Calculations on an O atom (bonded to 1 In and 2 Ga; 3.69 Å from the defect) at interstitial H (charge -1; as a hydroxyl; nearest metals Ga at 2.6 Å, In at 2.7 Å, In at 2.9 Å, In at 2.9 Å and Ga at 2.9 Å) in amorphous indium-gallium oxide (1:1 In:Ga) with DFT-r2SCAN (remark: not checked against measurements; a learned potential made the glass; metals trap two of the electrons, and in HSE06 such forms are almost never as stable as charge +1; without the cell's charged background, about 0.2 eV higher per unit of positive charge; with the core hole its sign may differ) yield an initial-state O 1s core-level binding energy shift relative to the O average in the defect-free film of 0.14 eV and an initial-state ΔBE(O 1s) vs. the same atom without the defect of 0.02 eV.
Calculations on an In atom (bonded to 5 O and 1 H; to 6 O without the defect; 2.27 Å from the defect) at an O vacancy holding one H (charge -1; as H on metal; the missing O was bonded to 2 In and 1 Ga; nearest metals Ga at 1.9 Å, In at 2.2 Å, In at 2.3 Å, In at 3.0 Å and In at 3.6 Å) in amorphous indium-gallium oxide (2:1 In:Ga) with DFT-r2SCAN (remark: such values missed their lab check, which had only other elements; a learned potential made the glass; it may ionize in a larger cell; metals trap two of the electrons, and in HSE06 such forms are almost never as stable as charge +1; includes a lasting rearrangement of the glass) yield a C_Q(¹¹⁵In) of 238 MHz and an EFG tensor asymmetry of 0.29.
With PBEsol ΔSCF on r2SCAN+rVV10 geometries, we obtain for an S atom (bonded to 2 H, and to Cu of the surface) of intact adsorbed H2S on bare Cu(100) (coverage 0.99 per nm²) (remark: not checked against measurements) a S 2p3/2 BE shift from S with 2 bonded H neighbors in H2S vapor (WF of the adsorbate-free surface added) of -1.49 eV.
Calculations on a pair made of magnesium at the aluminum position and strontium at the lanthanum position in rhombohedral LaAlO3 (R-3c, rhombohedral) (charge 0, atom: Sr with 12 O at 2.58 to 2.89 Å and 2 Al at 3.24 to 3.25 Å, part of the defect) with HSE06 ΔSCF on r2SCAN geometries (remark: such values missed their lab check, which had only other elements) yield a Sr 3d BE shift referenced to the strontium-on-lanthanum defect with charge -1 of 0.44 eV.
Calculations on an O atom (neighbours Zn at 1.96 Å (which has 5 O), Zn at 1.97 Å (4 O), In at 2.13 Å (6 O), In at 2.25 Å (6 O)) in amorphous indium-zinc oxide (1:2 In:Zn) (no defects, quench #5, broadening = 1 eV, energy calibrated to expt. ZnO peak) with r2SCAN with half a core hole (remark: such values missed their lab check; a learned potential made the glass) yield a X-ray absorption onset E_onset at the O K edge (0.25 Mb criterion) of 531.71 eV, an O K-edge XAS centroid (528–548 eV) of 538.90 eV, a 1st peak energy in O K-XANES (of 4 peaks) of 534.3 eV, an energy of the 2nd of 4 peaks in the O K-edge XANES of 537.5 eV, an O K-edge absorption peak energy (3rd of 4 peaks) of 539.1 eV and a X-ray absorption peak energy Ep (O K edge, 4th of 4 peaks) of 541.7 eV.
Calculations on ZnSe (F-43m) at 6.25% As occupancy of the Se site (1.4×10²¹ As atoms per cm³) (periodically repeated neutral dopants, lattice constants fixed at the undoped r2SCAN values, no SOC) with LAK on r2SCAN geometries (remark: not checked against measurements) yield a free-hole-to-acceptor ratio p/NA of 1.
Calculations on O-vacancy defect in a-In-Ga-Zn-O of metal composition In:Ga:Zn = 5:1:3 (atomic) (averaged over 4 sites, each O site surrounded by 3 In + 1 Zn, Fermi level at the conduction band minimum, referenced to ½O2) with DFT-HSE06 (remark: a learned potential made the glass; not checked against measurements) yield a charged-state formation energy (q = +2) of 2.53 eV.
With r2SCAN+rVV10, we obtain for a single Zn adatom on clean NiSi(010) (Pnma setting with b as the shortest axis) (remark: probably depends on the cell's size; the thin slab distorts; the surface is metastable, as it has a lower form) a nearest-neighbor Si distance at the lowest-energy site of 2.38 angstrom, a vertical distance above the outermost atom of the clean surface, at the minimum-energy site of 0.96 angstrom, an atoms-in-molecules (AIM) charge at the lowest-energy site of 0.25 e and a magnitude of the adatom's Hirshfeld magnetic moment (spin only) at the lowest-energy site of 0.00 Bohr magnetons.
Calculations on decohesion at a (111) layer of indium atoms substituting for iridium in cubic Ir (Fm-3m, cubic) (indium sheet concentration 3.91/nm², equivalent to 1 in every 4 primitive planar cells, neutral supercell, split at an interlayer distance of 2.22 Å) with RPBE on rescaled r2SCAN geometries (remark: not checked against measurements) yield a change in rigid work of separation per In atom relative to the pure crystal of -0.85 eV, an ideal cleavage strength (rigid separation, estimated at the opening where the r2SCAN stress peaks) of 32.0 GPa and a relative change in maximum cleavage stress with respect to the pristine crystal, estimated at the separation where the r²SCAN traction peaks of -14.2 %.
Calculations on an O atom (bonded to 3 In and 1 Ga at 1.89 to 2.36 Å) in amorphous In-Ga oxide (In:Ga = 1:2) (defect-free, quenched sample 4) with r2SCAN with semicore states (remark: such values missed their lab check; a learned potential made the glass; the sign means little, as η is near 1) yield a NQCC C_Q for ¹⁷O of 2.92 MHz.
With DFT-HSE06, we obtain for a pair made of silver at the zinc position and a zinc vacancy in ZnO (global-minimum configuration found for each charge state) (remark: not checked against measurements) a minimum principal component of the elastic dipole tensor for q = 0 (positive = expansive) of -1.5 eV, a second-largest principal component of the elastic dipole tensor for charge state 0 (positive if the defect expands the lattice) of 6.2 eV and a maximum eigenvalue of the elastic dipole tensor Pij for q = 0 (positive = expansive) of 7.6 eV.
With r2SCAN-D4/SMD//B3LYP-D4 with no outer waters, we obtain for the aqueous conversion of [Ce(C5H8NO2)(H2O)7]²⁺ (tricapped trigonal prismatic, doublet, ligand bound by 1 amine N and 1 carboxyl O) to [Ce(C5H8NO2)(H2O)8]²⁺ (capped square antiprismatic, doublet, ligand bound by 1 carboxyl O) (balanced by liquid water; ligand, in any protonation state: L-prolinate) (remark: not checked against measurements; Ce's f orbital was held fixed, which can move it by several kJ/mol) a standard Gibbs energy change (ΔG°, 25 °C) of 1.1 kJ/mol.
Calculations on arsenic at the oxygen position in baddeleyite (ZrO2) (O site with Zr coordination number 3 and average bond distance 2.09 Å, supercell moment 1 μB for charge +6, 0 μB for charge +5, metastable atomic arrangement for charge +5) with DFT-HSE06 (remark: it has rearranged away from the named sites; one charge is never the lowest (negative U); an unsure charge correction; such values missed their lab check) yield a Franck–Condon shift dFC in charge state +6, from the geometry of charge state +5 of 1.29 eV, a Huang–Rhys factor S for relaxation in charge state +6 from the geometry of charge state +5 of 40, an effective mode energy in charge state +6, one-dimensional +6/+5 configuration coordinate of 27 meV, a Franck–Condon shift dFC in charge state +5, from the geometry of charge state +6 of 1.54 eV, a Huang–Rhys factor S for relaxation in charge state +5 from the geometry of charge state +6 of 46 and an effective mode energy in charge state +5, one-dimensional +6/+5 configuration coordinate of 30 meV.
Calculations on nitrogen at the oxygen position in baddeleyite-type HfO2 (threefold O site, charge +4, 1 unpaired electron, N relaxed off the site like an interstitial beside a vacancy, no free-carrier scattering, 1×10²⁰ cm⁻³, direction-averaged) with HSE06 (partly with r2SCAN force constants) + T-matrix and Boltzmann transport (remark: the same calculation in r2SCAN missed its lab check on dopants that give free carriers; the defect's scattering is probably a little low; leaves out scattering by the defect's spin or reorientation; the host's anharmonic force constants fit less well than usual) yield a lattice thermal conductivity κL at room temperature including only the force-constant perturbation of the defect of 9.49 W/m-K.
Calculations on a Cl atom (bonded to Mo) of intact adsorbed MoO2Cl2 on pristine (0001) facet of hexagonal-phase La2O3 (surface concentration Γ = 0.83 nm⁻²) with r2SCAN ΔSCF on r2SCAN+rVV10 geometries (remark: not checked against measurements) yield an initial-state component of the Cl 2p3/2 binding energy shift with respect to Cl bound to Mo in gaseous MoO2Cl2 of -2.33 eV.
With DFT-HSE06, we obtain for a pair made of zinc at the aluminum position and zirconium at the aluminum position in AlN (charge +1, spin 1/2, about Cs symmetry, nucleus: Zr with 5 N at 2.03 to 2.93 Å, part of the defect, 4.98 Å from the atom with the most spin) (remark: the isotropic part is numerically unsure by about 3 MHz; the isotropic part lacks core polarization) a ⁹¹Zr Fermi contact term A_iso of -9.67 MHz.
Calculations on a 6-atom Nb cluster on bare RuAl(110) (lowest form found, unreacted with the surface) with DFT-PBEsol (remark: the same calculation in r2SCAN+rVV10 missed its lab check) yield a per-atom dissociation energy of the supported cluster into isolated adatoms of 0.00 eV, a dissociation energy for loss of one atom as an isolated adatom of -0.04 eV, an E_form per atom (vs. bulk metal) of 0.46 eV, a fragmentation energy into adsorbed clusters of 4 and 2 atoms of 0.72 eV and a fragmentation energy into adsorbed clusters of 3 and 3 atoms of 0.81 eV.
With DFT-HSE06, we obtain for W replacing Ga near the interface of an amorphous Al2O3 layer on amorphous InGaZnO4 (0.6 Å into the amorphous InGaZnO4 from interface 2, at a site bonded to 5 O, Fermi level at the VBM of amorphous InGaZnO4, against bcc W and α-Ga) (remark: one site in one model; a hybrid's energy for a metal is a doubtful reference; not checked against measurements) a ΔHf (q = +1) of -1.78 eV.
With r2SCAN ΔSCF on r2SCAN+rVV10 geometries, we obtain for a C atom (bonded to 3 H and N; one of 4 alike) of intact adsorbed Mo(NtBu)2(NMe2)2 on bare Mo(110) surface (surface concentration Γ = 0.65 nm⁻²) (remark: not checked against measurements; at best metastable, as a reacted form is lower) a core-level C 1s binding-energy shift (relative to C bonded to 3 H and N in gaseous Mo(NtBu)2(NMe2)2, after adding the adsorbate-free surface's work function) of -0.67 eV, an initial-state part of the C 1s shift (relative to C bonded to 3 H and N in gaseous Mo(NtBu)2(NMe2)2, after adding the adsorbate-free surface's work function) of 1.79 eV and a final-state (screening) part of the C 1s shift (relative to C bonded to 3 H and N in gaseous Mo(NtBu)2(NMe2)2, after adding the adsorbate-free surface's work function) of -2.46 eV.
With r2SCAN with half a core hole, we obtain for an O atom (neighbours Ga at 1.86 Å (which has 4 O), Ga at 1.89 Å (4 O), Ga at 1.90 Å (4 O)) in amorphous Ga-Zn oxide (Ga:Zn = 2:1) (defect-free, quenched sample 8, 1 eV broadening, energy scale calibrated to ZnO's measured peak) (remark: such values missed their lab check; a learned potential made the glass) a X-ray absorption onset E_onset at the O K edge (0.25 Mb criterion) of 533.18 eV, an O K-edge XAS centroid (528–548 eV) of 539.55 eV, a 1st peak energy in O K-XANES (of 3 peaks) of 534.7 eV, an energy of the 2nd of 3 peaks in the O K-edge XANES of 538.8 eV and an O K-edge absorption peak energy (3rd of 3 peaks) of 546.5 eV.
Calculations on a pair made of an interstitial oxygen atom and an interstitial oxygen atom in beta-Si3N4 (total magnetic moment 0 μB for q = 0 and 1 μB for q = -1, metastable configuration at q = 0) with DFT-r2SCAN (remark: such energies were too low in their lab check) yield a vertical photoluminescence energy for electron capture at charge 0 of 2.86 eV and a vertical photoionisation energy for hole release from charge state 0 of 2.13 eV.
With r2SCAN+rVV10, we obtain for a single Na atom adsorbed on monolayer 1T-PtSe2 (remark: may depend on the cell and k-mesh) a nearest-neighbor Se distance at the lowest-energy site of 2.89 angstrom, a vertical distance above the outermost atom of the clean surface, at the minimum-energy site of 1.97 angstrom, an atoms-in-molecules (AIM) charge at the lowest-energy site of 0.88 e and a magnitude of the adatom's Hirshfeld magnetic moment (spin only) at the lowest-energy site of 0.01 Bohr magnetons.
Calculations on a pair made of beryllium at the gallium position and an interstitial hydrogen atom in beta-Ga2O3 (C2/m, monoclinic) (global-minimum configuration found for each charge state) with DFT-HSE06 (remark: the supercell may bias an open shell's anisotropy; not checked against measurements) yield a formation energy relative to the unstrained crystal at -1.5% hydrostatic volume strain, charge +1, Fermi energy at the valence band edge of -73 meV, a formation energy relative to the unstrained crystal at +1.5% hydrostatic volume strain, charge +1, Fermi energy at the valence band edge of 67 meV, a change in defect formation energy at -2% biaxial strain in the (001) plane for charge state +1, with the Fermi level at the VBM of -37 meV, a change in defect formation energy at +2% biaxial strain in the (001) plane for charge state +1, with the Fermi level at the VBM of 110 meV, a ΔEf (q = +1, EF = E_VBM) at -1% strain under uniaxial stress along [100] of 41 meV and a ΔEf (q = +1, EF = E_VBM) at +1% strain under uniaxial stress along [100] of -41 meV.
Calculations on an As–As bonded As dangling bond with two further Ga back-bonds, close to the Al2O3-on-As-terminated GaAs(001) interface (1.6 Å into the GaAs from interface 2, the lower As-terminated (001) face of GaAs against Al2O3, total charge 0, reaction: As-H + H2O → As-OH + H2) with r2SCAN+rVV10 (remark: one path at one site in one model; a route with other bond changes is lower; an end point may not be fully relaxed; more than one step, with one saddle converged; a lower spin state wasn't relaxed; not checked against measurements) yield a transition-state energy relative to the isolated neutral passivated site and gas-phase H2O of 1.63 eV.